| Crystal | System | Method | Remark | Net s spin on the atom (in its PAW sphere) [electrons] |
|---|---|---|---|---|
| low-density amorphous structure of InGaZnO4 at 4.75 grams per cubic centimetre | H atom (neighbours In at 1.88 Å (which has 4 O), In at 1.97 Å (4 O); nearest O at 2.73 and 2.85 Å) at an O vacancy holding one H (charge 0; as H on metal; the missing O was bonded to 3 In; nearest metals In at 2.3 Å, In at 2.3 Å, In at 3.0 Å, Zn at 3.2 Å and Ga at 3.2 Å) | r2SCAN meta-GGA | a learned potential made the glass; this form is never the stable one in HSE06 | 0.016 |